HCN* → CH* + N* on Al-precovered Al/Co-terminated CoAl(110) (14.3 Al/nm²), surface cell area 0.91 nm² | rev-vdW-DF2 | C–N distance in the transition state, breaking bond: 1.92 Å | TS imaginary mode frequency with a frozen slab (absolute value): 389 cm-1 | net atomic Bader charges summed over the adsorbate in the transition state: -3.59 e | ZPE correction to E_a,fwd: -0.07 eV
SiH₂Cl₂* scission to SiHCl₂* + H* on Si-terminated PtSi (011) (axis convention b < a < c) precovered by 6.3 Cl nm⁻², surface cell area 1.58 nm² | harmonic transition-state theory on rev-vdW-DF2 (remark: this method missed its lab check on clean surfaces' barriers; the surface itself rearranges) | lg(k_fwd/s⁻¹) at 200 °C: 1.6 | lg(k_fwd/s⁻¹) at 300 °C: 3.3 | lg(k_fwd/s⁻¹) at 400 °C: 4.4 | base-10 logarithm of the per-site reverse rate constant in s⁻¹ at 300 °C and unit coverages: 5.5 | log10 of the reactive sticking coefficient at 300 °C, neglecting site blocking by the layer: -10.7
InSb (space group F-43m) doped with 2.3×10²⁰ cm⁻³ C occupying 1.56% of the In sublattice, regular array of uncharged dopant atoms, r2SCAN+rVV10-optimized cell of the undoped host, spin-orbit effects omitted | r2SCAN (remark: not checked against measurements; the conduction band edge is ill-defined) | energy of the lowest split conduction-band-edge level in the doped crystal relative to the undoped edge: -0.449 eV | unfolded spectral weight of the lowest component of the split conduction band minimum: 45 % | energy shift on doping of the second-lowest component of the split conduction band minimum: 0.277 eV | spectral weight of the second-lowest level of the split conduction band edge: 50 %
a-InZnO (In:Zn = 1:2), Zn atom (bonded to 5 O; 3.51 Å from the defect) at an O vacancy holding one H (charge -1; as H on metal; the missing O was bonded to 2 In and 2 Zn; nearest metals Zn at 1.9 Å, In at 1.9 Å, Zn at 2.4 Å, In at 2.6 Å and Zn at 3.0 Å) | r2SCAN (remark: not checked against measurements; a learned potential made the glass; it may ionize in a larger cell; metals trap two of the electrons, and in HSE06 such forms are almost never as stable as charge +1; without the cell's charged background, about 0.2 eV higher per unit of positive charge; with the core hole its sign may differ) | initial-state Zn 1s core-level binding energy shift relative to the Zn average in the defect-free film: -0.17 eV | initial-state Zn 1s core-level shift (CLS) from the same atom's binding energy in the pristine structure: 0.08 eV
Al_Zn point defect close to the interface of amorphous Al₂O₃ on amorphous InGaZn₄O₇, interface 2, depth 0.0 Å into a-Al₂O₃, 3 oxygen neighbors | r2SCAN (remark: one site in one model; shallow levels aren't counted) | thermodynamically stable charge state for all Fermi levels in the gap of amorphous InGaZn₄O₇: 1 e
a rearranged form of amorphous Si3N4 with F and NH, after replacing 1.7 N per nm² by 3 F each, 1.16 nm² cell | RPBE//r2SCAN+rVV10 (remark: a rebuilt layer, which a real surface needn't reach; one patch of a glass that a learned potential made) | surface-modification-induced change in vacuum level relative to the electrostatic potential at the slab center: 0.55 eV
the fourth transition state in the aqueous oxidation of the In-As bond of In(OH)2(H2O)-AsH2 (a cluster model of InAs) by H2O2, no further explicit waters, etchant at 1 mol/L, multistep oxidation; at this point: In-As breaks | ωB97M-V/SMD//B3LYP-D4 | In–As(leaving group) Wiberg bond index: 0.25 | IAO-derived charge of the indium center: 1.56 e | intrinsic atomic orbital (IAO) charge of the departing arsenic: 0.65 e
non-crystalline In–Ga–Zn oxide with [In]:[Ga]:[Zn] = 3:2:1, O atom (bonded to 2 Ga and 1 Zn; 3.29 Å from the defect) at an O vacancy holding one H (charge +1; as H on metal; the missing O was bonded to 2 In, 1 Ga and 1 Zn; nearest metals Ga at 1.8 Å, Zn at 2.1 Å, In at 2.2 Å, In at 2.5 Å and In at 3.4 Å) | HSE06 on r2SCAN geometries (remark: such values missed their lab check; a learned potential made the glass) | ¹⁷O quadrupole coupling C_Q (eQV_zz/h): 5.78 MHz
Co in Fm-3m, free-standing 1 nm diameter [100] nanowire, 26 atoms per repeat | PBEsol (remark: not checked against measurements) | excess energy with respect to bulk at 0 K: 0.812 eV atom⁻¹ | energy relative to bulk, normalised to the nominal surface area (T = 0 K): 3.12 J/m2
amorphous Ga-Zn oxide (Ga:Zn = 2:1), Zn atom (bonded to 4 O at 1.94 to 2.27 Å), defect-free, quenched sample 5 | r2SCAN (remark: such values missed their lab check; a learned potential made the glass; the sign means little, as η is near 1) | electric quadrupole interaction constant C_Q(⁶⁷Zn): 21.8 MHz | η_Q: 0.94
monoclinic hafnium(IV) oxide in P2₁/c, No. 14, Mg atom occupying a Hf lattice site complexed with a Ta atom occupying a Hf lattice site (Mg_{Hf}–Ta_{Hf}), charge -2, spin 1/2, about C1 symmetry, nucleus: O with 3 Hf at 2.11 to 2.26 Å and 1 Ta at 2.21 Å, 2.21 Å from the atom with the most spin | r2SCAN on HSE06 geometries (remark: in a test radical the isotropic part was over 25% off the all-electron value) | isotropic ¹⁷O HFCC: -3.29 MHz | A_dip(¹⁷O) (A∥ = A_iso + 2A_dip): -3.91 MHz
SiH₂I₂* scission to SiH₂I* + I* on Si-terminated IrSi (011) (axis convention b < a < c) precovered by 8.9 Cl nm⁻², surface cell area 1.57 nm² | harmonic transition-state theory on optB88-vdW//rev-vdW-DF2 (remark: the same calculation in rev-vdW-DF2 missed its lab check on clean surfaces' barriers; it may split as it lands; DFT didn't follow the whole path) | lg(k_fwd/s⁻¹) at 200 °C: 1.4 | lg(k_fwd/s⁻¹) at 300 °C: 3.2 | lg(k_fwd/s⁻¹) at 400 °C: 4.5
α-aluminum(III) oxide in R3̄c, No. 167, Mn atom occupying an Al lattice site (Mn_{Al}), charge +1, spin 3/2, about C3 symmetry, nucleus: O with 1 Mn at 1.87 Å and 3 Al at 1.88 to 2.02 Å, 1.87 Å from the atom with the most spin, mean of 3 alike | r2SCAN on HSE06 geometries | ¹⁷O quadrupolar coupling constant C_Q: -3.84 MHz | Voronoi atomic spin population ρ: 0.044 electrons
decomposition of surface-bound CHCHCHCHCCH to surface-bound CHCCHCHCHC and hydrogen adatom on Cu(111) | rev-vdW-DF2 (remark: not checked against measurements) | reaction energy relative to isolated adsorbed species, without coadsorbate interactions: -0.02 eV
otherwise unpassivated GaN(101̄0) surface, reaction Ga(CH3)3(g) + NH2* → NH(Ga(CH3)2)* + CH4(g) (exchange with a surface group; the two bonds swap partners) at a surface Ga atom, adjacent N-H group, surface supercell of 1.32 nm² | ωB97M-V//r2SCAN+rVV10 (remark: not checked against measurements) | E_ads of the unreacted molecule (negative = bound): -1.65 eV | reaction energy from separated reactants to separated products: -1.48 eV | reaction energy excluding product desorption (separated reactants to adsorbed products): -1.86 eV | desorption energy of the gaseous product: 0.38 eV
Hf–O cleavage reaction HfF₃–OSi(OH)₃ + HF + H₃O⁺ in water (hafnium silicate cluster model), via initial addition of the incoming ligand to the metal, 1 M etchant as a preformed complex, 3 added explicit waters | ωB97M-V/C-PCM//B3LYP-D4 (remark: this method missed its lab check; the change with temperature is unreliable; B3LYP-D4 and ωB97M-V disagree, so the saddle may be misplaced; the metal has fewer neighbors than in many solids, so may react far more easily than its film; the metal may hold too few waters; ωB97M-V's barriers on metals are below measured ones; forms with a further bridge, which can be much lower, were left out) | log10(k_Eyring/s⁻¹) per bond at 80 °C with 1 mol/L pre-associated etchant: 9.4
bare TiN(100), surface Ti atom (bonded to 5 N, and to Cl of the adsorbate; 0.1 Å below the adsorbate-free surface's top heavy atom; one of 3 alike) beside the adsorbed product of the step AlCl3 → AlCl2* + Cl*, coverage 0.86 per nm² | r2SCAN ΔSCF on r2SCAN+rVV10 geometries (remark: its lab check passed, but had no case like this; the product may have lower forms) | E_B(Ti 2p3/2) − E_B(substrate Ti 2p3/2): 0.17 eV | Ti 2p3/2 initial-state shift vs. the substrate line: 0.27 eV | final-state component of the Ti 2p3/2 CLS (referenced to the substrate line): -0.10 eV
non-crystalline In–Ga–Zn oxide with [In]:[Ga]:[Zn] = 2:1:1, O atom (bonded to 3 In; 3.89 Å from the defect) at an O vacancy with one H 3.1 Å away (charge -1; as H on metal; the missing O was bonded to 1 Ga and 2 Zn; the metals nearest to the vacant site are Zn at 1.6 Å, Ga at 1.6 Å, Zn at 2.2 Å, Zn at 2.6 Å and In at 3.3 Å) | LAK on r2SCAN geometries (remark: such values missed their lab check; a learned potential made the glass; the structure isn't a minimum in HSE06; it may ionize in a larger cell; metals trap two of the electrons, and in HSE06 such forms are almost never as stable as charge +1) | ¹⁷O quadrupole coupling C_Q (eQV_zz/h): 5.00 MHz
amorphous Ga-Zn oxide (Ga:Zn = 1:1), O atom (bonded to 1 Ga and 2 Zn; 3.87 Å from the defect) at an O vacancy holding one H (charge -1; as H on metal; the missing O was bonded to 2 Ga and 1 Zn; nearest metals Ga at 1.4 Å, Ga at 2.0 Å, Zn at 2.0 Å, Ga at 3.3 Å and Ga at 3.5 Å) | LAK on r2SCAN geometries (remark: such values missed their lab check; a learned potential made the glass; metals trap two of the electrons; includes a lasting rearrangement of the glass) | ¹⁷O quadrupole coupling C_Q (eQV_zz/h): 4.44 MHz
the aqueous conversion of [Zr(HPO4)2(OH)(H2O)2]⁻ (pentagonal bipyramidal, singlet, ligand bound by 4 phosphoryl O, protonated at phosphoryl O ×2) to [Zr(HPO4)(H2PO4)(OH)2(H2O)]⁻ (octahedral, singlet, ligand bound by 3 phosphoryl O, protonated at phosphoryl O ×3), balanced by liquid water; ligand, in any protonation state: phosphate | r2SCAN-D4/SMD//B3LYP-D4 with no outer waters (remark: not checked against measurements) | ΔG°(25 °C): 0.0 kJ mol⁻¹
silanol-terminated SiO₂ (α-cristobalite, (101) face) with 4.9 single ≡Si–OH sites per nm², O atom (in CH3AlClO3; bonded to H and O; accepting an H bond from O, donating an H bond to O) of the adsorbed product of the step O-AlMeCl* + O3 → O-AlCl(CH2-OOOH)* (earlier: AlMe2Cl monomer binds at O-H and loses Me as CH4), θ = 0.61 nm⁻² | r2SCAN ΔSCF on r2SCAN+rVV10 geometries (remark: its lab check passed, but had no case like this; the product may have lower forms) | O 1s initial-state shift vs. the substrate line: 2.14 eV
molybdenite (moly disulfide) in P6₃/mmc, No. 194, C atom occupying a S lattice site complexed with a Re atom occupying a Mo lattice site (C_{S}–Re_{Mo}), 2H polytype, at the measured lattice, charge +1, Cs symmetry, local vibrational mode: the 2nd highest of 3, mainly a stretch of Re-C | PBEsol | harmonic frequency: 622 cm-1
tetragonal (P4mm) BaTiO₃(001) sandwiched between short-circuited Pt(001) electrodes, TiO₂-terminated, 17 cation planes thick, fcc Pt electrodes lattice-matched to the film, sharp monodomain model, top interface's terminal cations fully replaced by Sn, P pointing up, toward the top interface | r2SCAN+rVV10 (remark: not checked against measurements; carriers spilled into the film in r2SCAN+rVV10, so barriers and fields reflect a pinned band edge, not the interface in the reference capacitor) | Φ_n(top interface) − Φ_n(stoichiometric top interface): 1.93 eV
a-GaZnO (Ga:Zn = 1:2), Zn atom (bonded to 5 O; 3.88 Å from the defect) at an O vacancy with one H 2.8 Å away (charge -1; as H on metal; the missing O was bonded to 3 Ga; the metals nearest to the vacant site are Ga at 1.5 Å, Ga at 1.6 Å, Ga at 2.5 Å, Zn at 3.3 Å and Zn at 3.7 Å) | r2SCAN (remark: not checked against measurements; a learned potential made the glass; metals trap two of the electrons, and in HSE06 such forms are almost never as stable as charge +1; without the cell's charged background, about 0.2 eV higher per unit of positive charge; with the core hole its sign may differ) | initial-state Zn 1s core-level binding energy shift relative to the Zn average in the defect-free film: 0.16 eV | initial-state Zn 1s core-level shift (CLS) from the same atom's binding energy in the pristine structure: 0.10 eV
Ru(acac)2(CO)2 adsorbed on Ru(10-15) precovered with 10.6 B per nm², 1.69 nm² cell, acac: acetylacetonate | r2SCAN+rVV10//rev-vdW-DF2 (remark: the same calculation in rev-vdW-DF2 missed its lab check on clean surfaces; the surface itself rearranges; the search may have missed a lower arrangement of the layer) | E_ads (negative if bound): -3.33 eV
beta-Ga2O3 in C2/m, Ir on Ga's site, charge +1, spin 1/2, on the Ga site with 6 O at a mean 2.00 Å, about Cs symmetry, nucleus: O with 2 Ga at 1.86 to 1.98 Å and 1 Ir at 1.99 Å, 1.99 Å from the atom with the most spin, mean of 2 alike | DD-PBE0 on HSE06 geometries | isotropic ¹⁷O HFCC: -5.70 MHz | A_dip(¹⁷O) (A∥ = A_iso + 2A_dip): -7.16 MHz | ¹⁷O quadrupolar coupling constant C_Q: 6.12 MHz | Voronoi atomic spin population ρ: 0.037 electrons
splitting of surface-bound Ru(CH₃C(CH₂)CH₃)Cl₃ into RuCl₃ and CH₃C(CH₂)CH₃ adsorbates on the aluminum/ruthenium-terminated (110) face of RuAl | rev-vdW-DF2 (remark: this method puts whole depositions too far uphill) | reaction energy relative to isolated adsorbed species, without coadsorbate interactions: 0.10 eV
non-crystalline In–Ga–Zn oxide with [In]:[Ga]:[Zn] = 2:1:2, O atom (bonded to 3 In; 2.63 Å from the defect) at an O vacancy with one H 2.1 Å away (charge -1; as H on metal; the missing O was bonded to 3 In and 1 Zn; the metals nearest to the vacant site are Zn at 1.7 Å, In at 1.7 Å, In at 2.1 Å, In at 2.6 Å and Zn at 3.6 Å) | LAK on r2SCAN geometries (remark: such values missed their lab check; a learned potential made the glass; it may ionize in a larger cell; metals trap two of the electrons, and in HSE06 such forms are almost never as stable as charge +1) | ¹⁷O quadrupole coupling C_Q (eQV_zz/h): 3.18 MHz
amorphous In-Ga oxide (In:Ga = 1:2), O atom (bonded to 1 In and 3 Ga; 3.86 Å from the defect) at interstitial H (charge +1; as a hydroxyl; nearest metals Ga at 2.2 Å, Ga at 2.4 Å, Ga at 2.7 Å, Ga at 2.7 Å and Ga at 2.8 Å) | HSE06 on r2SCAN geometries (remark: such values missed their lab check; a learned potential made the glass; includes a lasting rearrangement of the glass) | ¹⁷O quadrupole coupling C_Q (eQV_zz/h): -2.50 MHz
isolated (0001)-oriented La₂O₃ film with 4 cation layers, taken from the hexagonal P-3m1 structure, orientation referred to a 3.9 Å × 3.9 Å × 6.1 Å cell, 2×2 periodic cell, after adsorption of 1 H₂O per 53 Å² on each face | one-shot HSE06 on r2SCAN+rVV10 orbitals and geometries (remark: not checked against measurements; it may have no barrier to the lower form; sensitive to the arrangement of H; only metastable; the k-mesh can miss a band edge) | bulk-referenced electron affinity (average of the two surfaces): 0.29 eV
Al-vacancy defect near the interface of pseudomorphically strained Al₀.₅Ga₀.₅N on GaN(0001), 1.6 Å into the Al0.5Ga0.5N from interface 1, the Ga face, (0001), of GaN against Al0.5Ga0.5N, at a site bonded to 4 N, Fermi level at the VBM of GaN, against fcc Al | HISS (remark: one site in one model; the defect moves or rebonds away from this site; a hybrid's energy for a metal is a doubtful reference; not checked against measurements) | formation energy (q = +4): 6.16 eV | formation energy (q = +3): 6.58 eV | formation energy (q = +2): 7.96 eV
clean rutile SnO₂(110) slab, ordered monolayer of the phosphonic acid C6H7O3P (R-PO(OH)2 → RPO3H* + H*, R = phenyl, H* on a surface anion), coverage 3.11 molecules nm⁻², 2 per surface cell | rev-vdW-DF2 (remark: sensitive to the slab's thickness; a proton has passed between the heads, so the equation gives their average form) | mean molecule–substrate bond count: 1.5 per molecule | average O–Sn bond length (molecule–surface): 2.10 Å